thermal Ru ALD (Ru(cymene)(CHD) + H2O) on Ru(10-11) (doses: 10 Pa for 2 s then 100 Pa for 10 s, with 5 s purges, chd: 1,3-cyclohexadiene, cymene: p-cymene) was studied in a mean-field microkinetic model on r²SCAN+rVV10//rev-vdW-DF2 (worse than guessing on published processes) (remark: this model missed its lab check; the model has no sink for the precursor's carbon, so any that stays limits growth; no growth of Ru, with solid C favoured; that may be false, as this functional puts deposition too far uphill), where its net growth per cycle (GPC) of Ru at 100 °C equals 0.00 atoms/nm² and its net growth per cycle (GPC) of Ru at 200 °C equals 0.00 atoms/nm².